Computed values

HSE06 gives a (100) surface slab of iridium monoboride (IrB) (ca. 8 Å thick, outermost iridium exchanged for cobalt) a mean density of states in a window of roughly ±0.2 eV centred on E$_{F}$ of 0.315 states/eV per atom, a spin polarisation near the Fermi level of -9.73 % and a maximum spin magnetic moment on a single atom of 1.540 μB.

HISS predicts that Zn$_{2}$Ir$_{2}$B [P4/mbm] has a mean density of states in a window of roughly ±0.4 eV centred on E$_{F}$ of 0.262 states/eV per atom.

r²SCAN+rVV10 predicts that arsenic replacing aluminum ($\mathrm{As_{Al}}$) (12-fold site) in epsilon-Al$_{8}$Fe$_{5}$ (substitution level 1/16) has a mean density of states in a window of roughly ±0.4 eV centred on E$_{F}$ of 0.363 states/eV per atom, a spin polarisation near the Fermi level of -20.34 %, a total magnetic moment per cell of 18.01 μB and a maximum spin magnetic moment on a single atom of 2.357 μB.

r²SCAN+rVV10 gives ordered W$_{0.5}$Mo$_{0.5}$O$_{3}$ [Pm] a theoretical maximum gap around the Fermi energy of 1.802 eV and a theoretical E$_{LUMO}$ − E$_{HOMO}$ of 1.802 eV.

r²SCAN+D3(BJ)-ATM predicts that the (010) face of InLa$_{2}$Ge [Amm2] (t$_{film}$ = 4.6 Å) (remark: doubtful) has a mean density of states in a window of roughly ±0.2 eV centred on E$_{F}$ of 1.025 states/eV per atom.

PBEsol+DMFT predicts that VCr$_{4}$Te$_{8}$ [P-3m1] has a largest long-lived d-shell local moment in the paramagnetic state of 3.503 μB and a largest unscreened (instantaneous) d-shell local moment of 3.725 μB.

r²SCAN+D3(BJ)-ATM gives the (010) surface of ScBi2S4Cl [C2/m] (3.9 Å film) (remark: doubtful: it includes the strain energy of another functional's geometry) a γ$_{surf}$ of 0.40 J m-2.

MACE-MPA-0 (machine-learned potential) gives neutral tin on the titanium site ($\mathrm{Sn_{Ti}}$) (site 3 of 3) in SnGa$_{2}$Ti$_{5}$ [Fmmm] (32-atom supercell, referenced to the pure elements) a defect formation enthalpy ΔH$_{f}$ of 0.99 eV.

vdW-DF-cx gives the (110) face of Zn$_{2}$AgSc [Fm-3m] (t$_{film}$ = 18.0 Å) a mean density of states in a window of roughly ±0.2 eV centred on E$_{F}$ of 0.412 states/eV per atom.

v2-sregTM predicts that a neutral vacant rhodium site ($\mathrm{Va_{Rh}}$) in Au$_{3}$RhHf$_{2}$ [P4mm] (24 atoms per supercell) has a mean density of states in a window of roughly ±0.4 eV centred on E$_{F}$ of 0.429 states/eV per atom.

HISS gives a nanosheet of cobalt(III) chloride (CoCl$_{3}$) [C2/m] (number of layers: 3) a theoretical direct gap E$_{g}$,dir of 4.081 eV.

PBEsol gives the (010) face of Sr$_{3}$SiCl$_{2}$ [Immm] (t$_{film}$ = 13.2 Å) a CBM depth below vacuum of 1.59 eV.

PBEsol gives WV [Fd-3m] a cell volume per atom of 14.3 Å^3/atom.

r²SCAN gives ZnRh$_{3}$Cr$_{2}$ [P4/mmm] a bulk elastic modulus of 194 GPa.

r²SCAN+D3(BJ)-ATM predicts that the (010) surface of In2Ga3N3As2 [Cm] (7.2 Å film) has a valence band maximum below the vacuum level of 5.26 eV.

PBEsol predicts that the (0001) surface of Co [P6/mmm] (6.4 Å film) has a γ$_{surf}$ of 3.17 J m-2. Experiment gives Co (Fm-3m) a mean surface energy of 1.95 J/m² (solid-vapour, near melting point).